Simulation summary

formula & symmetry & method & current spin polarization (I_maj − I_min)/(I_maj + I_min) [%] & square root of the Fermi-surface average of v_F² [10⁵ m/s] & minimum plasma frequency over all directions [eV] & ρ0λ [10⁻¹⁶ Ω m²] & ρλ along the best axis [10⁻¹⁶ Ω m²] & resistivity times electron mean free path along the axis where the product is largest [10⁻¹⁶ Ω m²] \\
\hline
Rh1 Si3 Y3 & C2/m & r2SCAN+rVV10 & 0.0 & 2.72 & 1.91 & 28.6 & 21.9 & 38.1 \\